Computed values

According to r2SCAN meta-GGA, Li3BO3 [P2_1/c] has a shear modulus of elasticity of 45 GPa and a Young's modulus of 114 GPa.
At the r²SCAN+U level, Bi3MnO7 [Pm] shows a shear modulus of elasticity of 49 GPa and a Young's modulus of 126 GPa.